Computed values

Cr4Ru (space group I4/m, #87), (001)-plane biaxial strain: +2%, cell clamped out of plane by MS-PBEl => DOS near EF (about ±0.2 eV) 1.130 states/eV per atom, strain energy 18.82 meV atom⁻¹, avg. in-plane stress (+ = tension) 12.13 GPa
Zn2HgSe2Te (space group Cm, #8), +2.25% [100]/[010] shear strain by PET-MAD-S 1.6 (machine-learned potential) (remark: without LO-TO splitting) => highest phonon wavenumber at q = 0 (without LO–TO splitting) 211 cm⁻¹
RhCuAg4 (space group Pmmm) by PBEsol => net magnetic moment μ 0.1 μB per atom
TlSbTeO6 (space group P312, #149), biaxially strained by +1% in the (0001) plane by r2SCAN => static dielectric constant ε0 10